crystal & system & functional & remark & result \\
\hline
gaseous FeCp(OH) & name: (cyclopentadienyl)(hydroxo)iron & PBE0-D3(BJ)//ωB97X-D3(BJ) & not checked against measurements; a ground state's spin is unsure & adiabatic ionization potential 7.82 eV \\
amorphous Ta2O5 with 4.7 OH per nm² & reaction C5H13O3Si* + H* → C5H14O3Si at a full inhibitor layer of trimethoxy(propyl)silane (bound by Si(nPr)(OMe)3 + H* → SiC5H13O2* + CH4O; 1.6 per nm²), 1.27 nm² cell & transition-state theory on ωB97M-V//r2SCAN+rVV10 & r2SCAN+rVV10 missed its lab check on layers' densities and losses; a higher saddle may lie on the way; one patch of a glass that a learned potential made; other bonds change too; the loss may only thin the layer; the slab has a lower form & common logarithm of the net per-site reaction rate in s⁻¹ at 150 °C, competition from other reactions ignored -7.8; common logarithm of the net per-site reaction rate in s⁻¹ at 250 °C, competition from other reactions ignored -2.3; common logarithm of the net per-site reaction rate in s⁻¹ at 350 °C, competition from other reactions ignored 0.9; common logarithm of the net per-site reaction rate in s⁻¹ at 450 °C, competition from other reactions ignored 2.5 \\